DFT results

SCAN run on tetragonal Pt3Ni3GeSi5 (P4mm) finished: electronic DOS in a window of about ±0.4 eV centered on the Fermi energy = 0.267 states/eV per atom
HSEsol run on orthorhombic WRh (Pmma) finished: computed E_gap = 0.00 eV; vs expt.: WRh (phase not stated): band gap = 0 eV (a metal, no gap)
r2SCAN run on hexagonal Mn3CdGe2 (P6/mmm) (remark: doubtful) finished: atomic volume = 17.5 Å^3/atom
HSE06+D3 run on Sc2S2Se (R-3m) finished: atomic volume = 22.8 Å^3/atom